First-principles data

Ti2NbVSi4 (Pmmm, No. 47) was studied in HSE06 (remark: doubtful: it includes the strain energy of another functional's geometry), where its formation energy from the elements equals -0.50 eV per atom.

Within rev-vdW-DF2, Ta4Te7S (Pm, No. 6) (+1.5% biaxial strain in the (001) plane) is found to have a DOS near EF (about ±0.4 eV) of 0.555 states/eV per atom, a total energy per atom referenced to zero strain of 4.799 meV per atom and a mean in-plane normal stress in the tension-positive convention of 1.983 GPa.